DFT results

| crystal | symmetry | system | theory | remark | result |
|---|---|---|---|---|---|
| HfO2 | Pca21 | interstitial Au | DD-RSH-CAM | a lower state may be missing; spin-orbit coupling matters here, and is left out; the carriers may be the host's own; less sure for a partly filled d or f shell; a charge may not be stable; this method missed its lab check | (+4/+3) transition level above the valence band 0.84 eV; (+4/+3) transition level below the conduction band 6.26 eV; (+3/+2) triple donor level above the valence band 2.23 eV; (+3/+2) triple donor level below the conduction band 4.87 eV; (+2/+1) double donor level above the valence band 2.37 eV; (+2/+1) double donor level below the conduction band 4.73 eV |
| anatase TiO2 | I41/amd | Ru on Ti's site | DFT-HSE06 | less sure for a partly filled d or f shell; a charge may not be stable; the host's gap is unsure | (+3/+2) triple donor level above the valence band 0.88 eV; (+3/+2) triple donor level below the conduction band 2.81 eV; (+2/+1) double donor level above the valence band 0.91 eV; (+2/+1) double donor level below the conduction band 2.77 eV; (−1/−2) double acceptor level above the valence band 3.67 eV; (−1/−2) double acceptor level below the conduction band 0.01 eV |
| w-aluminum nitride | - | silicon incorporated on the nitrogen sublattice, ground-state configuration in each charge state | DFT-r2SCAN | not checked against measurements | (0/−1) acceptor level above the valence band 2.43 eV; pressure coefficient of ε(0/-1) − E_V 10 meV/GPa; rate of change with pressure of E_C − E_T for the (0/-1) level 32 meV/GPa |
| 3C-silicon carbide | - | interstitial tantalum | DD-RSH-CAM | a lower state may be missing; spin-orbit coupling matters here, and is left out; less sure for a partly filled d or f shell; a charge may not be stable; this method missed its lab check | (+4/+3) transition level above the valence band 0.69 eV; (+4/+3) transition level below the conduction band 1.75 eV |
| zinc-blende GaAs | F-43m | Re on Ga's site | DFT-HSE06 | spin-orbit coupling matters here, and is left out; less sure for a partly filled d or f shell | (+1/0) donor level above the valence band 0.25 eV; (+1/0) donor level below the conduction band 1.11 eV |
| hafnium orthosilicate (HfSiO₄) | I4₁/amd, No. 141 | interstitial tungsten | DD-RSH-CAM | a lower state may be missing; spin-orbit coupling matters here, and is left out; less sure for a partly filled d or f shell; a charge may not be stable; this method missed its lab check | (+1/0) donor level above the valence band 6.47 eV; (+1/0) donor level below the conduction band 2.39 eV; (0/−1) acceptor level above the valence band 6.58 eV; (0/−1) acceptor level below the conduction band 2.29 eV; (−1/−2) double acceptor level above the valence band 6.73 eV; (−1/−2) double acceptor level below the conduction band 2.13 eV |
| ferroelectric lithium tantalate | - | tin incorporated on the tantalum sublattice | DD-RSH-CAM | this method missed its lab check | (0/−1) acceptor level above the valence band 1.92 eV; (0/−1) acceptor level below the conduction band 4.70 eV |
| single C-for-B substitution adjacent to adsorbed atomic hydrogen in a monolayer of hexagonal BN in vacuum | - | - | DFT-HSE06 | the same atoms are lower as another defect; one charge is never the lowest in HSE06 (negative U); such values missed their lab check | (+2/+1) double donor level above the valence band -0.43 eV; CTL (+2/+1) w.r.t. vacuum -7.00 eV |
| interstitial Cu in amorphous Si₄O₅N₂ | - | mean of per-cell minimum-energy sites | r2SCAN+rVV10 on r2SCAN geometries | not checked against measurements; a learned potential made the glass; a charge between them is left out, as it didn't stay on the guest | (+1/−1) transition level above the valence band 2.55 eV |
| α-quartz SiO2 | P3221 | F on O's site next to a vacancy of O, in its lowest form at each charge | DD-r2SCAN | its two charges lie on unlike sites or axes; not checked against measurements | (0/−1) acceptor level above the valence band 7.36 eV; pressure coefficient of ε(0/-1) − E_V -82 meV/GPa; rate of change with pressure of E_C − E_T for the (0/-1) level 211 meV/GPa |
| beta-silicon nitride | - | interstitial carbon, spin-polarized, total moment 1 μB at charge state -1 and 0 μB at charge state -2, not the lowest-energy structure but a metastable one at charge state -2 | DFT-r2SCAN | this method missed its lab check | (−1/−2) double acceptor level above the valence band 3.18 eV; (−1/−2) double acceptor level below the conduction band 1.81 eV |
| 2H-tungsten diselenide | - | barium incorporated on the tungsten sublattice | DD-RSH-CAM | not converged with the cell's size; a charge may not be stable | (+1/0) donor level above the valence band 0.00 eV; (+1/0) donor level below the conduction band 1.51 eV |
| α-Al2O3 | R-3c | Ru on Al's site | G0W0 from r2SCAN + r2SCAN relaxation energies | less sure for a partly filled d or f shell; the host's gap may be too narrow; not converged with the cell's size; not checked against measurements | (0/−1) acceptor level above the valence band 5.30 eV |
| B-tantalum(V) oxide | - | phosphorus incorporated on the tantalum sublattice | DD-RSH-CAM | - | (0/−2) transition level above the valence band 5.10 eV; (0/−2) transition level below the conduction band 0.55 eV |
| Se adatom on freestanding monolayer 1T-HfSe₂ | - | - | r2SCAN+rVV10 | such values missed their lab check | (+2/0) transition level above the valence band -0.49 eV; (+2/0) transition level below the conduction band 1.44 eV; CTL (+2/0) w.r.t. vacuum -6.38 eV; (0/−2) transition level above the valence band 1.18 eV; (0/−2) transition level below the conduction band -0.23 eV; CTL (0/-2) w.r.t. vacuum -4.72 eV |
| indium gallium zinc oxide (ZnInGaO₄) | R3m, No. 160 | boron incorporated on the zinc sublattice | HSE06 + a hydrogenic model with r2SCAN's band mass | the host's gap may be too narrow; this method missed its lab check | (+1/0) donor level above the valence band 3.01 eV; (+1/0) donor level below the conduction band 0.03 eV |
| ordered Ga₀.₁₂₅Al₀.₈₇₅N | Cm, No. 8 | interstitial ruthenium, alloy with ordered site occupancies | DFT-HSE06 | a lower state may be missing; less sure for a partly filled d or f shell; a charge may not be stable; the host's gap may be too narrow; this method missed its lab check | (+1/0) donor level above the valence band 3.69 eV; (+1/0) donor level below the conduction band 1.54 eV; (0/−1) acceptor level above the valence band 3.90 eV; (0/−1) acceptor level below the conduction band 1.33 eV |
| zinc-blende Si₀.₅Ge₀.₅ | - | interstitial boron, ordered alloy, total magnetic moment 0 μB for q = +1 and 1 μB for q = 0, metastable configuration for q = +1 | DFT-r2SCAN | one charge is never the lowest (negative U); this method missed its lab check | (+1/0) donor level above the valence band 0.39 eV; (+1/0) donor level below the conduction band 0.38 eV |
| zinc-blende indium(III) phosphide | F4̄3m, No. 216 | phosphorus monovacancy, net spin moment: 1 μB for charge +2, 0 μB for charge +1 | HISS | one charge is never the lowest (negative U); this method missed its lab check | (+2/+1) double donor level above the valence band 0.38 eV; (+2/+1) double donor level below the conduction band 1.35 eV |
| zinc-blende AlAs | F-43m | Sr on Al's site | DD-RSH-CAM | this method missed its lab check | (0/−1) acceptor level above the valence band 0.94 eV; (0/−1) acceptor level below the conduction band 1.29 eV |
| rhenium atom replacing hafnium in a free-standing 1T-HfS₂ monolayer | - | - | dielectric-dependent range-separated hybrid r2SCAN | such values missed their lab check | (−1/−2) double acceptor level above the valence band 2.81 eV; (−1/−2) double acceptor level below the conduction band 0.24 eV; CTL (-1/-2) w.r.t. vacuum -4.68 eV |
| O on Se's site in free-standing monolayer 1T-SnSe2 | - | - | DFT-HSE06 | the defect holds the carrier little better than the perfect sheet does; such values missed their lab check | (+2/0) transition level above the valence band -0.15 eV; (+2/0) transition level below the conduction band 1.67 eV; CTL (+2/0) w.r.t. vacuum -6.73 eV |
| zirconium oxide (ZrO₂) | P4₂/nmc, No. 137 | interstitial cobalt | G0W0 from r2SCAN + r2SCAN relaxation energies | a lower state may be missing; less sure for a partly filled d or f shell; an unsure finite-size correction; the host's gap may be too narrow; not converged with the cell's size; not checked against measurements | (+6/+5) transition level above the valence band 1.33 eV |
| Dy2O3 | Ia-3 | S on O's site | G0W0 from r2SCAN + r2SCAN relaxation energies | an unsure finite-size correction; the host's gap may be too narrow; not converged with the cell's size; not checked against measurements; 4f levels left out | (+6/+4) transition level above the valence band 0.78 eV |